Calculated properties

HSEsol+SOC run on PtIn2 (I4/mcm), (101) surface, 10.6 Å thick film finished: work function Φ = 4.4 eV
r²SCAN run on V2GaC (P63/mmc), Pb-on-Ga substitution, 1 in every 8 substituted finished: cell parameter a = 2.943 Å, lattice constant c = 12.84 Å, doped-site bond distance d_avg, averaged over the 12 nearest neighbours = 2.859 Å, ΔV/V (per-atom volumes) = 2.296 %